Simulation summary

[PBEsol] calcium-doped HfO₂, antipolar orthorhombic phase (Pbca), 3.12% of cation sites doped, 1.56% of oxygen sites vacant as compensation, Hf₃₁CaO₆₃ SQS supercell, one configuration, matched to the polar phase's (001) plane at -3% biaxial strain, own lowest-energy orientation (remark: not checked against measurements): shortest pseudocubic lattice parameter = 4.870 Å, second-longest pseudocubic lattice parameter = 5.075 Å, max(apc, bpc, cpc) = 5.273 Å
[r2SCAN] antipolar orthorhombic (Pbca) HfO2 with La on 6.25% of the cation sites and Nb on 6.25% of the cation sites, stress-free, one quasi-random Hf28La2Nb2O64 cell (remark: not checked against measurements): shortest pseudocubic lattice parameter = 5.046 Å, second-longest pseudocubic lattice parameter = 5.099 Å, max(apc, bpc, cpc) = 5.250 Å
[LDA] monoclinic Hf₀.₇₅Zr₀.₂₅O₂, space group P21/c, doped with scandium (6.25% of cation sites) and containing 1.56% compensating oxygen vacancies, σ = 0, single SQS configuration, Hf₂₃Zr₇Sc₂O₆₃ (remark: not checked against measurements): shortest pseudocubic lattice parameter = 5.064 Å, second-longest pseudocubic lattice parameter = 5.141 Å, max(apc, bpc, cpc) = 5.222 Å
[r2SCAN] strontium-doped ZrO₂, antipolar orthorhombic phase (Pbca), 9.38% of cation sites doped, 4.69% of oxygen sites vacant as compensation, σ = 0, single SQS configuration, Zr₂₉Sr₃O₆₁ (remark: not checked against measurements): shortest pseudocubic lattice parameter = 5.083 Å, second-longest pseudocubic lattice parameter = 5.188 Å, max(apc, bpc, cpc) = 5.305 Å
[LDA] tetragonal (P42/nmc) Hf0.5Zr0.5O2 with Ti on 6.25% of the cation sites, clamped to the polar phase's (001) plane at 0% biaxial strain, in its own lowest orientation, one quasi-random Hf15Zr15Ti2O64 cell (remark: not checked against measurements): shortest pseudocubic lattice parameter = 4.976 Å, second-longest pseudocubic lattice parameter = 5.012 Å, max(apc, bpc, cpc) = 5.185 Å
[LDA] antipolar orthorhombic (Pbca) ZrO2 with La on 12.5% of the cation sites and Ta on 12.5% of the cation sites, stress-free, one quasi-random Zr24La4Ta4O64 cell (remark: not checked against measurements): shortest pseudocubic lattice parameter = 5.052 Å, second-longest pseudocubic lattice parameter = 5.089 Å, max(apc, bpc, cpc) = 5.238 Å
[LDA] polar orthorhombic (Pca21) ZrO2 with Si on 6.25% of the cation sites, clamped to the polar phase's (001) plane at -1% biaxial strain, in its own lowest orientation, one quasi-random Zr30Si2O64 cell (remark: not checked against measurements): shortest pseudocubic lattice parameter = 4.954 Å, second-longest pseudocubic lattice parameter = 5.044 Å, max(apc, bpc, cpc) = 5.184 Å
[LDA] oxygen-deficient antipolar Pbca ZrO₂ with cation fractions of 3.12% La and 3.12% Al compensated by vacancies at 1.56% of the oxygen positions, σ = 0, single SQS configuration, Zr₃₀LaAlO₆₃ (remark: not checked against measurements): shortest pseudocubic lattice parameter = 4.987 Å, second-longest pseudocubic lattice parameter = 5.038 Å, max(apc, bpc, cpc) = 5.202 Å
[r2SCAN] monoclinic (P21/c) ZrO2 with Ge on 6.25% of the cation sites, clamped to the polar phase's (111) plane at -2% biaxial strain, in its own lowest orientation, one quasi-random Zr30Ge2O64 cell (remark: not checked against measurements; the monoclinic phase is strongly distorted): shortest pseudocubic lattice parameter = 5.068 Å, second-longest pseudocubic lattice parameter = 5.166 Å, max(apc, bpc, cpc) = 5.382 Å
[r2SCAN] tetragonal (P42/nmc) ZrO2 with Ni on 3.12% of the cation sites and compensating vacancies on 1.56% of the O sites, stress-free, one quasi-random Zr31NiO63 cell (remark: not checked against measurements): shortest pseudocubic lattice parameter = 5.089 Å, second-longest pseudocubic lattice parameter = 5.089 Å, max(apc, bpc, cpc) = 5.209 Å
[r2SCAN+rVV10] (In, Ta)-codoped t-Hf₀.₅Zr₀.₅O₂ (P42/nmc) with dopants on 6.25% and 6.25% of cation sites, respectively, σ = 0, single SQS configuration, Hf₁₄Zr₁₄In₂Ta₂O₆₄ (remark: not checked against measurements): shortest pseudocubic lattice parameter = 5.064 Å, second-longest pseudocubic lattice parameter = 5.070 Å, max(apc, bpc, cpc) = 5.207 Å
[PBEsol] non-polar orthorhombic (Pbcn) Hf0.5Zr0.5O2, clamped to the polar phase's (001) plane at -3% biaxial strain, in its own lowest orientation, one quasi-random Hf16Zr16O64 cell (remark: not checked against measurements): shortest pseudocubic lattice parameter = 4.883 Å, second-longest pseudocubic lattice parameter = 5.085 Å, max(apc, bpc, cpc) = 5.796 Å